Computed values

compound; case; method; remark; result
bare (001)-oriented monoclinic HfO2 surface; ordered monolayer of the phosphonic acid C8H19O3P (R-PO(OH)2 → RPO3H* + H*, R = octyl, H* on a surface anion), 2.53 molecules per square nanometre, with 2 in the computational cell; r2SCAN+rVV10 on rev-vdW-DF2 geometries; "this kind of calculation missed its lab check; such changes were mostly too negative; protons moved, so the layer isn't quite the equation's product; includes a rearrangement of the surface"; vacuum level shift ΔE_vac on coating, excluding band bending -2.09 eV
clean Ru(0001); ordered monolayer of the thiol C12H26S (R-SH → RS* + ½ H2, R = dodecyl), 3.97 molecules per square nanometre, with 1 in the computational cell; BEEF-vdW on rev-vdW-DF2 geometries; "this kind of calculation missed its lab check; such changes were mostly too negative"; ΔΦ -1.35 eV
Si(111), with one H on each top Si atom; ordered monolayer of the alkene C14H28 (Si-H* + R-CH=CH2 → Si-CH2CH2R*, R = dodecyl), 5.21 molecules per nm², 2 per cell; optB88-vdW on rev-vdW-DF2 geometries; "this kind of calculation missed its lab check; such changes were mostly too negative"; vacuum level shift ΔE_vac on coating, excluding band bending -0.91 eV
bare rutile TiO2(110); ordered monolayer of the phosphonic acid C12H27O3P (R-PO(OH)2 → RPO3H* + H*, R = dodecyl, H* on a surface anion), 2.61 molecules per square nanometre, with 1 in the computational cell; optB88-vdW on rev-vdW-DF2 geometries; "this kind of calculation missed its lab check; sensitive to the slab's thickness; such changes were mostly too negative"; vacuum level shift ΔE_vac on coating, excluding band bending -1.17 eV
Al2O3(0001) (α phase, clean surface); ordered monolayer of the sulfonic acid C8H18O3S (R-SO3H → RSO3* + H*, R = octyl, H* on a surface anion), 2.56 molecules per square nanometre, with 1 in the computational cell; BEEF-vdW on rev-vdW-DF2 geometries; "this kind of calculation missed its lab check; such changes were mostly too negative"; vacuum level shift ΔE_vac on coating, excluding band bending -0.29 eV
adsorbate-free Cu2O(111); ordered monolayer of the thiol C12H10S (R-SH → RS* + H*, R = biphenyl-4-yl, H* on a surface anion), 4.84 molecules per square nanometre, with 3 in the computational cell; BEEF-vdW on rev-vdW-DF2 geometries; "this kind of calculation missed its lab check; such changes were mostly too negative; a non-stoichiometric surface may be more stable; the molecules pull a cation off the surface, and may etch it"; vacuum level shift ΔE_vac on coating, excluding band bending -1.30 eV
clean Cu(111); ordered monolayer of the phosphonic acid C18H39O3P (R-PO(OH)2 → RPO3* + H2, R = octadecyl), 3.64 molecules per square nanometre, with 1 in the computational cell; BEEF-vdW on rev-vdW-DF2 geometries; "this kind of calculation missed its lab check; such changes were mostly too negative"; ΔΦ -0.59 eV
clean Mo(110); ordered monolayer of the carboxylic acid C19H38O2 (R-COOH → RCOO* + ½ H2, R = octadecyl), 3.58 molecules per square nanometre, with 1 in the computational cell; optB88-vdW on rev-vdW-DF2 geometries; "this kind of calculation missed its lab check; such changes were mostly too negative; noisy by about 0.05 eV; a carboxylate has bent over, and binds through its carbon too"; ΔΦ -0.82 eV